Calculated properties

PBEsol run on tetragonal RuNb finished: energy of formation = -0.18 eV/atom